{"compound": "interstitial oxygen near the 4H-SiC(112̄0)/SiO₂ interface", "system": "0.0 Å into the amorphous SiO2 from interface 1, bonded to 3 Si at charge +2, bonded to 2 Si at charge -2", "method": "r2SCAN meta-GGA", "remark": "one site in one model; the defect moves or rebonds away from this site; the same calculation in HSE06 missed its lab check", "E_t − E_v (0/-2), 4H-SiC [eV]": 2.17}